DFT results

r2SCAN+rVV10 run on CrTaO4 (chromium tantalate) (I41md) finished: maximum longitudinal piezoelectric strain coefficient = 1.43 pC/N, maximum longitudinal piezoelectric stress coefficient = 0.35 C m⁻², max. clamped-film piezoelectric constant e31,f = 0.42 C m⁻², hydrostatic piezoelectric charge coefficient = 0.2 pC/N, minimum principal converse piezoelectric coefficient d with the field along the polar axis = -0.7 pC/N, max. piezoelectric shear coefficient d_shear = 3.6 pC/N